[scalar-relativistic CCSD(T)] single gas-phase pair of neutral Ge and Pt atoms, lowest electronic state found, relative to the separate atoms (remark: not checked against measurements; lacks spin-orbit coupling, which matters here): E_int at R = 1.6 Å = 5.719 eV, E_int at R = 1.8 Å = -1.975 eV, E_int at R = 2 Å = -4.546 eV